{"compound": "SnO2 (P42/mnm) with Si on 3.12% of the Sn sites (8.6×10²⁰ cm⁻³)", "system": "periodic array of neutral dopants, at the undoped r2SCAN lattice, no spin-orbit coupling", "method": "LAK on r²SCAN geometries", "remark": "not checked against measurements", "impurity scattering potential for electrons (rms matrix element times cell volume) at q = 0.66 Å⁻¹ and 1.28 eV from the conduction band edge [eV Å³]": 21}
{"compound": "gas-phase protolysis MoCp(CO)2(NO) + N2H4 → Mo(NH2NH)(CO)2(NO) + CpH", "method": "ωB97X-D3(BJ)", "Mo-N distance (new bond, first product) [Å]": 1.99, "Mayer bond order between the newly bonded Mo and N atoms in the first product": 0.98, "Hirshfeld charge q(Mo) in the first product [e]": 0.43, "length of the newly formed H–C bond in the second product [Å]": 1.11, "MBO(H–C) for the new bond in the second product": 0.92}
{"compound": "amorphous mixed oxide of indium, gallium and zinc in the atomic proportions 2:3:1", "system": "Ga atom (bonded to 5 O; 2.99 Å from the defect) at interstitial H (charge -1; as H on metal; nearest metals Ga at 1.6 Å, Zn at 1.7 Å, Ga at 2.5 Å, Ga at 3.0 Å and In at 3.0 Å)", "method": "HSE06 on r²SCAN geometries", "remark": "such values missed their lab check; a learned potential made the glass; usually not the lowest form at this charge; includes a lasting rearrangement of the glass", "nuclear quadrupole coupling constant C_Q of ⁷¹Ga [MHz]": -9.2}
{"compound": "gas-phase abstraction Rh(C2H4)2(acac) + CH3 → Rh(CH3C(O)CHC(CH2)O)(C2H4)2 + CH4", "system": "acac: acetylacetonate", "method": "ωB97X-D3(BJ)", "Hirshfeld charge q(Rh) in the first product [e]": 0.36, "length of the newly formed C–H bond in the second product [Å]": 1.10, "MBO(C–H) for the new bond in the second product": 1.00, "q_Hirshfeld(C) in product 2 [e]": -0.17}
{"compound": "4H-SiC", "space_group": "P63mc", "system": "Ni(Si), 4H polytype, charge +1, spin 1/2, on the hexagonal site of Si, about Cs symmetry, nucleus: Ni with 4 C at 1.92 to 1.94 Å, part of the defect and with the most spin", "method": "r²SCAN on HSE06 geometries", "Voronoi spin population of the atom [electrons]": 0.526}
{"compound": "the reaction CH4* → CH3* + H* on Al-terminated θ-CuAl2(001)", "method": "harmonic transition-state theory on optB88-vdW//rev-vdW-DF2", "remark": "the same calculation in rev-vdW-DF2 missed its lab check on barriers", "log10 k_fwd (s⁻¹) at 200 °C": -3.8, "log10 k_fwd (s⁻¹) at 300 °C": -1.3, "log10 k_fwd (s⁻¹) at 400 °C": 0.4, "lg(k_rev/s⁻¹) at 300 °C, site-normalised, unit coverages": 0.9, "reactive sticking coefficient at 300 °C (log10)": -12.4}
{"compound": "gaseous MoCp(allyl)", "system": "name: (allyl)(cyclopentadienyl)molybdenum", "method": "ωB97M-V without VV10//ωB97X-D3(BJ)", "remark": "not checked against measurements; a ground state's spin is unsure", "static isotropic electronic polarizability α_iso [Å3]": 19.1}
{"compound": "niobium and nitrogen co-doped monoclinic HfO2 (P21/c) with cation-site and anion-site dopant fractions of 12.5% and 6.25% respectively", "system": "stress-free, one quasi-random Hf28Nb4O60N4 cell", "method": "r²SCAN+rVV10", "effective coordination number of Nb": 6.5, "mean bond length at Nb sites [Å]": 2.069, "effective coordination number of Hf": 6.7, "mean bond length at Hf sites [Å]": 2.126, "effective coordination number of O": 3.4, "mean bond length at O sites [Å]": 2.120}
{"compound": "baddeleyite-type HfO2", "system": "Ir(Hf), net spin 1 μB at charge -4 and 0 μB at charge -5, in a metastable form at charge -5", "method": "DD-r²SCAN", "remark": "one charge is never the lowest (negative U); an unsure charge correction; such values missed their lab check", "lattice relaxation energy in charge state -4, starting from the relaxed structure of charge state -5 [eV]": 1.37, "Huang–Rhys factor on the q = -4 potential energy surface, starting from the q = -5 structure": 55, "effective phonon energy at charge -4, -4/-5 configuration coordinate [meV]": 21, "lattice relaxation energy in charge state -5, starting from the relaxed structure of charge state -4 [eV]": 1.29, "Huang–Rhys factor on the q = -5 potential energy surface, starting from the q = -4 structure": 51, "effective phonon energy at charge -5, -4/-5 configuration coordinate [meV]": 21}
{"compound": "the rock-salt TaC(001) / bcc W(110) junction", "system": "listed from the bottom up, matched at 5:7 surface cells, strained by up to 0.3%, each crystal's close-packed rows turned from the last one's by 9°", "method": "r²SCAN + Landauer transport", "remark": "this method missed its lab check on sharp joins of pure metals; an idealized interface", "Sharvin-corrected specific resistance [fΩ m²]": 2.14, "average electron reflection probability R from the lower TaC side [%]": 67.1, "mean electron reflectance for downward incidence from the upper W [%]": 62.3, "Landauer conductance divided by cross-sectional area [×10¹⁵ S/m²]": 0.3025}
{"compound": "initially bare anatase TiO2(101), after adsorbing 5.2 HCl per nm²", "system": "1.16 nm² cell", "method": "HSE06//r²SCAN+rVV10", "ΔV_vac relative to the unmodified surface, referenced to the bulk-like potential in the slab interior [eV]": 0.89}
{"compound": "reaction Ru(cod)* + O* → Ru(cyclo[CCH2CH2CHCHCH2CH2CH])* + OH* on Ru(0001)", "system": "cod: 1,5-cyclooctadiene", "method": "r²SCAN+rVV10//rev-vdW-DF2", "remark": "this method puts whole depositions too far uphill", "ΔE_rxn (species adsorbed separately) [eV]": 0.25}
{"compound": "a-InGaZnO4 (low density, 5.24 g/cc)", "system": "Ga atom (bonded to 4 O; to 5 O without the defect; 2.85 Å from the defect) at an O vacancy holding two H (charge +2; as one H on metal and a hydroxyl; the missing O was bonded to 2 In and 1 Ga; nearest metals Ga at 1.8 Å, In at 2.3 Å, In at 2.4 Å, Ga at 3.2 Å and In at 3.4 Å)", "method": "HSE06 on r²SCAN geometries", "remark": "such values missed their lab check; a learned potential made the glass", "nuclear quadrupole coupling constant C_Q of ⁷¹Ga [MHz]": 28.3}
{"compound": "amorphous mixed oxide of indium, gallium and zinc in the atomic proportions 2:1:1", "system": "In atom (bonded to 6 O; to 5 O without the defect; 2.75 Å from the defect) at interstitial H (charge +1; as a hydroxyl; nearest metals In at 2.6 Å, In at 2.8 Å, In at 2.8 Å, In at 3.0 Å and Ga at 3.1 Å)", "method": "HSE06 on r²SCAN geometries", "remark": "such values missed their lab check, which had only other elements; a learned potential made the glass; the sign means little, as η is near 1", "nuclear quadrupole interaction constant C_Q(¹¹⁵In) [MHz]": 324}
{"compound": "SiO2 on Si(001) under 1.5% biaxial tension", "system": "O atom (bonded to 2 Si at 1.63 to 1.65 Å with an angle of 132°; 3.1 Å from the defect's centre; 1.4 Å into the amorphous SiO2 from the interface) at a Si dangling bond (backed by three Si, a centre of the Pb family) (charge 0; spin moment 1 μB; 0.9 Å into the Si from the interface) in a stack", "method": "r²SCAN ΔSCF on HSE06 geometries", "remark": "atoms' shifts narrowly missed their lab check; one small model of the interface; the mean of any spin-split line", "O 1s chemical shift relative to the same atom in the absence of the defect [eV]": -0.03}
{"compound": "(0001) LaF3", "system": "reaction La* + 3 F* + H(Me2amd)(g) → La vacancy + LaF2(Me2amd)(g) + HF(g) (Me2amd = N,N'-dimethylacetamidinate) at a top La atom (originally bonded to 9 F), 1.33 nm² cell", "method": "RPBE//r²SCAN+rVV10", "remark": "r2SCAN+rVV10 missed its lab check on which materials etch", "overall reaction energy, normalized per atom removed [eV]": 3.59}